First-principles data

- Ta2Nb (I4/mmm), (100) surface, 9.8 Å film: DFT (PBEsol) D(E) averaged from about 0.2 eV below to about 0.2 eV above E_F 0.836 states/eV per atom
- Ta4Cr7Mo (P2/m), far pair: r2SCAN meta-GGA D(E) averaged from about 0.4 eV below to about 0.4 eV above E_F 0.956 states/eV per atom, pair interaction energy (negative = attractive) -0.007 eV
- (0 1 0)-oriented BiRhSr surface (No. 11), slab thickness = 6.8 Å: HSE06 hybrid DFT (remark: doubtful: it includes the strain energy of another functional's geometry) surface energy per unit area 0.90 J/m2
- CuPtW (No. 129), neutral copper antisite on the tungsten site, supercell size: 54 atoms, reference: pure elements: DFT (PBEsol) E_form 1.19 eV
- RuRhAl2 (P4/mmm): BLYP D(E) averaged from about 0.4 eV below to about 0.4 eV above E_F 0.475 states/eV per atom
- 4Hb-S₂Ta, tellurium-on-tantalum substitution (site 1 of 2), with 8.33% tellurium: r²SCAN+D3(BJ) lattice parameter a 3.381 Å, cell parameter along the c axis 23.61 Å, average distance from the impurity site to the 6 nearest atoms 2.554 Å, ΔV/V (per-atom volumes) 1.704 %
- B₂Zr, film with its surfaces parallel to the (101̄1) planes, ~13 Å thick, outermost Zr replaced by Ta: HSE06 hybrid DFT vacuum work function 4.51 eV
- Bi₂CaO₄ (No. 12), antimony-on-bismuth substitution, 1 in every 8 substituted: MACE-MPA-0 (machine-learned potential) substitutional energy -0.39 eV
- Ag₂Co₃Cu₂ (No. 160): PBEsol+DMFT maximum long-time d-shell magnetic moment in the paramagnetic phase 1.219 Bohr magnetons, maximum short-time (τ = 0) d-shell moment 1.732 Bohr magnetons, QP mass enhancement 3.097
- CuHf₄Rh (No. 123), neutral hafnium vacancy (next to 4 Cu and 9 Hf), supercell size: 24 atoms, reference: pure elements: r2SCAN meta-GGA E_form 3.52 eV
- HfVMn4 (F-43m): DFT-LDA D(E) averaged from about 0.4 eV below to about 0.4 eV above E_F 1.598 states/eV per atom, spin polarisation in the vicinity of the Fermi level 10.59 %, largest local magnetic moment (spin contribution) 0.630 Bohr magnetons
- In5GaP4Sb2 (P3m1), neutral In vacancy (site 3 of 5), 36-atom cell: DFT-LDA (remark: doubtful) total magnetic moment per cell 0.000 Bohr magnetons, largest local magnetic moment (spin contribution) 0.000 Bohr magnetons
- Al₇Cr (No. 225), neutral aluminum antisite on the chromium site, 32-atom simulation cell: HISS D(E) averaged from about 0.4 eV below to about 0.4 eV above E_F 0.288 states/eV per atom, spin polarisation in the vicinity of the Fermi level -5.07 %, total magnetic moment per cell 12.48 Bohr magnetons, largest local magnetic moment (spin contribution) 3.854 Bohr magnetons
- (1 1 0)-oriented FeB-type BTi surface, slab thickness = 4.1 Å: r2SCAN meta-GGA surface energy per unit area 3.24 J/m2
- MgTi4N5 (Immm): SevenNet-l3i5 (machine-learned potential) lowest ω_opt(Γ) (< 0 if imaginary) 146.0 cm^-1
- CaLiSb (No. 62), cadmium-on-lithium substitution, 1 in every 8 substituted: r2SCAN meta-GGA lattice parameter a 7.651 Å, b lattice parameter 4.627 Å, cell parameter along the c axis 8.511 Å, average distance from the impurity site to the 4 nearest atoms 2.964 Å, ΔV/V (per-atom volumes) 1.845 %
- Co₃NiSn₆Y (No. 8): r2SCAN meta-GGA ρ 8.264 g/cm3, ⟨d_NN⟩ 2.563 Å, lattice parameter a 9.350 Å, b lattice parameter 9.420 Å, cell parameter along the c axis 6.640 Å, β angle of the conventional unit cell 134.6 °
- ordered PbSe₀.₃₇₅S₀.₃₇₅Te₀.₂₅ (No. 22): r2SCAN meta-GGA average volume per atom 29.9 Å3/atom
- Ag₂GeHgSSe₂Te (No. 1): CAM-B3LYP (remark: doubtful) computed bandgap 2.95 eV
- AgMgPd₂ (No. 123), lithium-on-palladium substitution, 1 in every 16 substituted: r²SCAN+rVV10 (remark: doubtful: it includes the strain energy of another functional's geometry) substitutional energy 0.05 eV
- Ag5Sn (R32): DFT (PBEsol) D(E) averaged from about 0.4 eV below to about 0.4 eV above E_F 0.271 states/eV per atom
- MgScGa6 (P4/mmm): r2SCAN meta-GGA lattice parameter a 5.835 Å, cell parameter along the c axis 4.058 Å
- (1 1 0)-oriented BiSc₃Te₂ surface (No. 139), slab thickness = 11.7 Å: HSEsol computed bandgap 0.00 eV
- filled skutterudite P₁₂Ru₄Th, neutral phosphorus antisite on the ruthenium site, supercell size: 34 atoms, reference: pure elements: GAM (remark: doubtful: it includes the strain energy of another functional's geometry) E_form 4.07 eV